DFT (PBEsol) gives monoclinic Ga3Al2P2As3 in Cm, #8 a directional harmonic mean hole mass ⟨1/mh*⟩⁻¹ of 0.318 m0 and an alloy formation enthalpy from the Imm2 parent compounds Al5P2As3 and Ga5P2As3 of 1.683 meV atom⁻¹. SCAN+rVV10 gives ScSe2 in P-1 a directional harmonic mean hole mass ⟨1/mh*⟩⁻¹ of 0.442 m0.